Crystal; Case; Functional; Remark; F 1s BE shift (after adding the work function of the surface without adsorbates, reference: F attached to Si in SiF2 vapor) [eV]
clean TiN(100); "F atom (bonded to Si, and to Ti of the surface; one of 2 alike) of intact adsorbed SiF2, coverage 0.86 per nm²"; PBEsol ΔSCF on r²SCAN+rVV10 geometries; not checked against measurements; -4.24